Simulation summary

SiO₂, recoiling O atom, low-quartz structure, struck atom bound to 2 Si, 0 K box of 180 atoms, launched at one neighbour ca. 3° off their bond line, 3° off a direct hit on a bonded atom and 71° off the c axis, Si lying 1.6 Å ahead at a lateral offset of 0.1 Å
functional: r2SCAN molecular dynamics
farthest excursion of the struck atom (after a recoil of 11.9 eV): 0.50 Å
farthest excursion of the struck atom (after a recoil of 14.3 eV): 0.65 Å
farthest excursion of the struck atom (after a recoil of 17.2 eV): 0.83 Å
farthest excursion of the struck atom (after a recoil of 20.6 eV): 0.99 Å
farthest excursion of the struck atom (after a recoil of 24.8 eV): 1.16 Å
farthest excursion of the struck atom (after a recoil of 29.7 eV): 1.32 Å

rhombohedral LaAlO3 (R-3c), Gd on Al's site
functional: r2SCAN with HSE06 band edges + a polaron self-interaction correction
zero phonon line (electron capture at charge +1): 4.60 eV
relaxation energy (electron capture at charge +1): 1.31 eV
mean phonon energy (electron capture at charge +1): 58 meV
lower bound on the Huang Rhys factor (electron capture at charge +1): 22.5
classical barrier to nonradiative capture (electron capture at charge +1): 2.06 eV
emission width at 300 K (electron capture at charge +1): 0.72 eV

β-Si₃N₄(0001) with 6.0 NH₂/nm² and 6.0 NH/nm², band of the skeletal bend at C bonded to three C and Hf (mixed with the skeletal bend at CH bonded to two C and Hf; the higher in wavenumber of 2 such; 3 modes per cell) at the reacting site after the step N-H* + Hf(MeCp)2Me(OMe) → N-Hf(MeCp)2(OMe)* + CH4, supercell cross-section 1.5 nm²
functional: GGA-PBEsol
remark: not checked against measurements; the product may have lower forms
infrared intensity (per cell, field normal to the surface): 2.6 km/mol

C on O's site near the interface of amorphous HfO2 on amorphous InGaZn4O7, 3.7 Å into the amorphous InGaZn4O7 from interface 1
functional: TASK
remark: one site in one model; one charge is only metastable; the glass itself may hold the carrier; a nearby site is lower; a lower state of another sort isn't counted; includes a wider rearrangement of the stack; an unsure charge correction; the same calculation in HSE06 missed its lab check
transition level above valence band of amorphous InGaZn4O7 (+6/+4): -0.53 eV

pristine (001) facet of monoclinic-phase ZrO₂, ordered monolayer of the thiol C4H10S (R-SH → RS* + H*, R = butyl, H* on a surface anion), packing density 2.48 molecules/nm², 2 per supercell
functional: optB88-vdW on rev-vdW-DF2 geometries
remark: this kind of calculation missed its lab check; such changes were mostly too negative; the surface may rebuild to a lower form
change in work function on coating (the step in the vacuum level, with no band bending): -0.74 eV

ZrN (Fm3̄m, No. 225), Ir replacing N (IrN), rich limits from the elemental reference phases or the onset of spontaneous vacancy formation, neglecting secondary compound phases
functional: RPBE on r2SCAN geometries
remark: not checked against measurements
solution energy (Zr-rich, Ir from bulk Ir): 2.86 eV
solution energy (N-rich, Ir from bulk Ir): 4.83 eV

shorted metal-ferroelectric-metal structure of Pca2_1 Hf₀.₅Zr₀.₅O₂(001) with O-terminated RuO₂(100) as top and bottom electrodes, 8 cation planes thick, ordered alloy, rutile RuO2 strained to fit the film, abrupt single-domain model, polarization counted from cubic fluorite, with 1 O removed for each outermost cation at its top interface, polarized toward the top interface, at the interface that the polarization points away from
functional: r2SCAN+rVV10
remark: not checked against measurements; an electrode reconstructed; the film reconstructed here
distance from the film's outermost cations to the electrode's first plane: 1.71 Å
buckling of the electrode's first plane: 0.43 Å
Bader charge of the nearer half of the electrode: -0.83 e/nm²
mean Bader charge of the film's outermost O: -1.04 e
greatest height of the film's O beyond its outermost cations: 1.53 Å

clean (110) surface of GaAs, reaction WF6 → WF5* + F* (dissociative adsorption), periodic surface cell, 1.35 nm²
functional: transition-state theory on r2SCAN+rVV10
remark: this method missed its lab check on barriers
log10 of the rate of crossing the barrier in s⁻¹ (from the gas at 1 Torr, per free site, 100 °C): -1.3
log10 of the rate of crossing the barrier in s⁻¹ (from the gas at 1 Torr, per free site, 200 °C): -0.8
log10 of the rate of crossing the barrier in s⁻¹ (from the gas at 1 Torr, per free site, 300 °C): -0.5
log10 of the rate of crossing the barrier in s⁻¹ (from the gas at 1 Torr, per free site, 400 °C): -0.2
log10 of the rate constant of crossing the barrier in s⁻¹ (from the adsorbed state, 100 °C): 4.2
log10 of the rate constant of crossing the barrier in s⁻¹ (from the adsorbed state, 200 °C): 6.0